BaCaPb4 (Pnma), +4.5% biaxial strain in the (010) plane by r2SCAN meta-GGA → average volume per atom 36 Å3/atom
rhombohedral GaAl4N2P3 (R3m, #160) by DFT (PBEsol) → average volume per atom 16 Å3/atom
PtO (P63mc) by OFR2 → near-Fermi-level density of states (DOS, window half-width ≈ 0.2 eV) 0.650 states/eV per atom, Fermi-surface average of v_F 4.119 10⁵ m/s, total-energy difference E − E_P42/m 404.0 meV atom⁻¹
rhombohedral Ta2VFe3 intermetallic (R-3m, #166), parallel spin alignment by HISS → magnetization M 1.1 Bohr magnetons per atom
tetragonal sodium mercury gallium sulfide NaHg2GaS4 (I-42m, #121), (001) biaxial strain, ε_∥ = +2.25%, ε_⊥ = 0 by HSE06 hybrid DFT → m_e* 0.15 m_0
niobium sulfide NbS2, two-dimensional crystal, uniaxially strained in-plane by +2%, normal to a shortest lattice vector, remaining dimensions unchanged by DFT (PBEsol) → near-Fermi-level density of states (DOS, window half-width ≈ 0.2 eV) 0.618 states/eV per atom, ΔE vs. the undeformed cell 3.047 meV atom⁻¹, σ_2D (uniaxial, tensile positive) 1.769 N/m
cubic MgCoIrSn intermetallic (F-43m, #216), (110) plane strained biaxially by +1.5% by revTPSS → magnetization M 0.1 Bohr magnetons per atom
triclinic C18H10Cl2O2S2 (P-1, #2), -2.4% axial strain in the [100] direction by DFT-LDA (remark: doubtful) → m_h* (harmonic average over directions) 7.989 m_0
MgBeZn4S6 (Cm) by DFT (PBEsol) → m_e* 0.22 m_0
MgNiGaO4 (Imma), +1% biaxial strain in the (100) plane, other dimensions held by PBEsol+DMFT → long-time d-shell moment in the paramagnet (maximum over sites) 0.951 μB, maximum instantaneous local moment of a d shell 1.375 μB, ratio of the quasiparticle effective mass to the band mass 3.842
Ti2Pt8Zn3InGa2 (I4/mmm) by DFT (PBEsol) (remark: doubtful: two programs disagree under PBEsol) → refractive index n (λ = 589 nm) 4.233, refractive index n (λ = 193 nm) 1.551
Co2Ru2GeSi (P4mm) by r2SCAN meta-GGA (remark: doubtful) → formation energy 0.0 eV/atom
cubic vanadium chromium germanide V6CrGe (Pm-3, #200), -2.4% axial strain in the [001] direction by MACE-MPA-0 (machine-learned potential) → average volume per atom 13 Å3/atom
rhombohedral potassium indium chloride KInCl3 (R-3, #148) by DFT-LDA → incompressibility 23 GPa
tetragonal Mg6GaAl intermetallic (P4/mmm, #123) by HSE06 hybrid DFT → near-Fermi-level density of states (DOS, window half-width ≈ 0.2 eV) 0.348 states/eV per atom
Mg2CoO3 (Immm) by rigid-ion Morse (force field) (remark: not the ground state) → average volume per atom 10 Å3/atom
tetragonal Sb2CrO2S3 (I4/mmm, #139), ferromagnetic order by r2SCAN meta-GGA → near-Fermi-level density of states (DOS, window half-width ≈ 0.4 eV) 0.383 states/eV per atom, spin polarization around the Fermi energy 22.82 %, maximum local spin moment 3.027 μB
cubic CdPo (F-43m, #216) by PET-MAD-S 1.6 (machine-learned potential) → formation energy -0.4 eV/atom
tetragonal Cr4Mg intermetallic (I4/m, #87) by PET-OMat-S (machine-learned potential) → incompressibility 149 GPa
trigonal MgCd3SSe3 (P3m1, #156), (0001) plane strained biaxially by -4.5% by DFT (PBEsol) → m_e* 0.10 m_0
trigonal W3TaS2Se4Te2 (P3m1, #156), P3m1 atomic arrangement with 4% mixed pairs by mBEEF (remark: doubtful: it includes the strain energy of another functional's geometry) → formation energy -0.5 eV/atom
orthorhombic WRuCoAl intermetallic (Pmmm, #47) by DFT (PBEsol) (remark: doubtful) → magnetocrystalline anisotropy energy (MAE, easy axis positive) 0.343 meV atom⁻¹, MAE per unit volume (positive for easy-axis anisotropy) 4.111 MJ/m³
orthorhombic Al2PAs (Pmn21, #31), -1.2% axial strain in the [010] direction by DFT (PBEsol) → m_e* 0.32 m_0
orthorhombic CaAuIn intermetallic (Pnma, #62), 2 GPa by r2SCAN meta-GGA → d_max from In to its first coordination shell 2.866 Å, volume change -2.894 %